According to r²SCAN, bismuth on the zinc site (Bi_Zn) in zinc metasilicate ilmenite (1 out of 8) has a substitution energy E_sub of 5.69 eV.